Simulation summary

Calculations on an ordered monolayer of the silanetriol C18H40O3Si (O-H* + R-Si(OH)3 → O-Si(OH)2R* + H2O, R = octadecyl) on hydroxylated wurtzite ZnO(0001), with 5.6 bridging OH per nm² (surface density 3.7 molecules per nm², 2 in each cell) with rev-vdW-DF2 (remark: this kind of calculation missed its lab check; the polar slab has an unscreened field; the silanes aren't cross-linked; protons moved, so the layer isn't quite the equation's product; includes a rearrangement of the surface) yield a film thickness from the topmost atom of the uncoated substrate to the topmost atom of the monolayer, ignoring hydrogen of 16.8 Å.

Calculations on V_O with 2 N substituting for 2 adjacent O, near the amorphous HfO2/amorphous In2O3 interface (within non-crystalline In2O3, 2.4 Å from interface no. 1) with DFT-HSE06 (remark: one site in one model; the defect moves or rebonds away from this site) yield a total spin moment in charge state +5 of 1 Bohr magnetons and a Hirshfeld spin population of the most spin-polarized atom, N, charge state +5 of 0.53 Bohr magnetons.

Calculations on a B-on-Be substitution (B_Be) in wurtzite BeO [P6_3mc, #186] (charge state -3, C1 symmetry) with HSE06 at r2SCAN's lattice yield a boron–oxygen bond distance in the defect center of 1.385 Å.

With ωB97X-D3(BJ), we obtain for the transition state of the gas-phase oxidative addition Rh(Me-amd)(CO)2 + PH3 → RhH(Me-amd)(PH2)(CO)2 (singlet path; Me-amd: N,N'-dimethylacetamidinate) a breaking P–H bond length of 1.60 Å, a Mayer bond order of the breaking P–H bond of 0.63, a Rh···P separation in the nascent bond of 2.50 Å, a Mayer bond order (MBO) of the Rh–P bond being formed of 0.55, a Rh···H separation in the nascent bond of 1.72 Å and a Mayer bond order (MBO) of the Rh–H bond being formed of 0.37.

With harmonic transition-state theory on RPBE//rev-vdW-DF2, we obtain for the reaction Rh(EtCp)(cod)* → Rh(EtCp)* + cod* on Rh(211) (cod: 1,5-cyclooctadiene) (remark: the barrier may be far too high, as the path may not begin at the reactant's lowest pose; DFT didn't follow the whole path) a log10 of the reactive sticking coefficient at 300 °C of -11.8.

Calculations on the reaction Si* + F* + Htfac(g) → Si(tfac)* + HF(g) (tfac = trifluoroacetylacetonate) at a top Si atom (originally bonded to 3 N and 1 F) on β-Si3N4(0001) with 6.0 F and 6.0 NH per nm² (1.50 nm² cell) with HSE06-D3(BJ)//r2SCAN+rVV10 (remark: not checked against measurements) yield a ΔE_uptake of the ligand of 0.49 eV.

With HSE06 on r2SCAN geometries, we obtain for an In atom (bonded to 6 O at 2.07 to 2.43 Å) in amorphous In2O3 (defect-free, quenched sample 6) (remark: such values missed their lab check, which had only other elements; a learned potential made the glass) a quadrupole coupling constant C_Q of ¹¹⁵In of -364 MHz.

Calculations on F-43m ZnSe with [Li_Zn] = 1.4×10²¹ cm⁻³ (6.25% of Zn sites) (neutral dopants arranged periodically, fixed undoped r2SCAN cell, without spin-orbit interaction) with LAK on r2SCAN geometries (remark: the same calculation in HSE06 missed its lab check) yield a calculated bandgap shift of the undoped host with the same number of holes and a uniform compensating background of 0.025 eV, an optical bandgap increase of the undoped host with as many holes in a homogeneous neutralizing background of 0.437 eV, an optical mass m_opt with the acceptors replaced by host atoms and jellium at the same hole count of 0.747 m₀ and an unscreened Drude plasma frequency of the pure host with equivalent jellium-compensated hole doping of 1.59 eV.

Calculations on a t-HfO2 (001) slab in vacuum (P42/nmc, 6 cation layers) (top and bottom surfaces each with 2 HCl added per 25 Å², Miller indices of the 3.6 × 3.6 × 5.2 Å cell) with r2SCAN on r2SCAN+rVV10 geometries (remark: not checked against measurements; the bare film is only metastable) yield an E_ads per HCl on the clean slab (negative if exothermic) of -1.279 eV.

Calculations on a Si-on-Al substitution neighboring a Si-on-Al substitution (Si_Al–Si_Al) in theta-Al2O3 [C2/m, #12] (charge +1, spin 1/2, on the Al site with 4 O at a mean 1.77 Å and the Al site with 4 O at a mean 1.77 Å, about Cs symmetry, nucleus: Al with 6 O at 1.85 to 1.99 Å, 3.28 Å from the atom with the most spin, mean of 2 alike) with DFT-HSE06 (remark: this charge is never the stable one; the isotropic part lacks core polarization) yield a ²⁷Al principal hyperfine constant Aii (smallest in magnitude) of 28.1 MHz, an intermediate-magnitude principal value of the ²⁷Al hyperfine tensor of 28.1 MHz and an aluminum-27 A-tensor principal value with the largest magnitude of 33.1 MHz.

Calculations on a vanadium-on-Ge substitution in orthorhombic GeSe with r2SCAN+rVV10 with HSE06 band edges (remark: less sure for a partly filled d or f shell; a charge may not be stable; this method missed its lab check) yield an acceptor ionization energy (0/-1) of 1.34 eV, an Ec − ε(0/-1) of 0.02 eV, an ε(-1/-2) − Ev of 1.34 eV and an Ec − ε(-1/-2) of 0.01 eV.

With r2SCAN+rVV10, we obtain for polar o-ZrO2 co-doped on the cation sublattice with Ba (6.25%) and Nb (12.5%) (fully relaxed, one Zr26Nb4Ba2O64 special quasirandom structure (SQS), single-domain, x_1 along the long axis and x_3 along P, with P referenced to fluorite) (remark: not checked against measurements) a piezoelectric charge constant d33 of -1.6 pm/V, a piezoelectric charge constant d31 of -5.6 pm/V, a piezoelectric charge constant d32 of -5.5 pm/V, a piezoelectric charge constant d15 of -4.7 pm/V, a piezoelectric charge constant d24 of 8.1 pm/V and an effective thin-film piezoelectric constant d33,f, clamped in plane, along c of -5.08 pm/V.

Calculations on an O atom (bonded to 3 Al at 1.73 to 1.90 Å; bonded to the added Al; 2.8 Å into the amorphous Al2O3 from the electrode's outer plane) at Al on Mo's site (1.0 Å outside the electrode's outer plane) in a stack of Mo(110)/a-Al2O3/Mo(110) (+6.2 O/nm²) with LAK ΔSCF on r2SCAN geometries (remark: atoms' shifts narrowly missed their lab check; one small model of the interface; the stack has a lower, rebuilt form) yield a ΔEB(O 1s) relative to the same atom in the defect-free system of 0.62 eV.

With r2SCAN+rVV10, we obtain for a single lead adatom on the silicon (100)-(2×1) surface with one hydrogen atom bonded to every dimer atom (remark: this method missed its lab check on barriers; assumes that the spin changes freely along the path) an Ea for hopping along the fast-diffusion direction of 1.467 eV.

With a mean-field microkinetic model on r2SCAN+rVV10//rev-vdW-DF2 (worse than guessing on published processes), we obtain for thermal ALD of platinum films on Pt(111) from PtF6, with CH3CH2OH as the second reactant (doses: 10 Pa for 2 s then 100 Pa for 10 s, with 5 s purges) (remark: this model missed its lab check; etching, with solid C favoured; that may be false, as this functional puts deposition too far uphill) a net number of Pt atoms deposited per unit area per cycle at 400 °C of -1.4 atoms/nm².

With PBEsol at r2SCAN's lattice, we obtain for a Hf-on-La substitution neighboring a N-on-O substitution (Hf_La–N_O) in hexagonal La2O3 (defect charge +3, O site with CN = 4, C1 point symmetry) a nitrogen–oxygen bond distance in the defect center of 1.359 Å.